| Compound | Case | Functional | Remark | Quadrupole coupling C_Q of ¹⁷O [MHz] |
|---|---|---|---|---|
| low-density non-crystalline InGaZnO4 (mass density 5.53 g/cm³) | O atom (bonded to 3 In and 1 Ga; 2.77 Å from the defect) at an O vacancy (charge 0; the missing O was bonded to 2 Ga and 3 Zn; nearest metals Zn at 1.7 Å, Ga at 1.7 Å, Ga at 2.3 Å, Zn at 2.4 Å and Zn at 2.5 Å) | LAK on r2SCAN geometries | such values missed their lab check; a learned potential made the glass | -2.46 |